Simulation summary

At the r2SCAN+D3(BJ) level, Pt₄S₃Se₃Te₂ [#8] (+5.4% shear strain between [100] and [010]) shows a DOS within ~0.4 eV of EF of 0.289 states/eV per atom, a strain-induced change in total energy of 8.470 meV atom⁻¹ and a shearing stress (τ) of 2.303 GPa. According to rVV10, VSn2S4Se2 [Cm] (spins alternating (001) planes) has a DOS within ~0.4 eV of EF of 0.421 states/eV per atom, a maximum local spin moment of 0.911 Bohr magnetons and a total energy referenced to the ferromagnetically initialised calculation of -0.14 meV per V atom. At the PBEsol level, Y6Ru4ZnCd [P4/mmm] shows an average volume per atom of 20.4 Å³ per atom. At the HSE03 level, holmium polonide [#139] (+1% biaxial strain in the (001) plane) shows a computed VBM–CBM gap of 0.00 eV. At the PBEsol+SOC level, FeRh3 [P63/mmc] (remark: not the ground state) shows a total magnetic moment per atom of 0.84 Bohr magnetons per atom. At the MS0 level, Li6PO5I [F-43m] (+1% biaxial strain in the (001) plane) shows an electron effective mass m* of 0.53 m_e. At the r2SCAN level, Sn₂SiGe₅C₂ [#8] shows a cell length a of 12.51 Å, a lattice parameter b of 3.776 Å, a c lattice constant of 9.472 Å, a theoretical density of 5.529 g cm⁻³, an average nearest-neighbor distance of 2.211 Å and an angle β between the conventional lattice vectors a and c of 118.8 deg. According to r2SCAN+SOC, Pt₆GaGe [#121] (+1.6% biaxial strain in the (001) plane, other dimensions held) has a DOS within ~0.2 eV of EF of 0.556 states/eV per atom.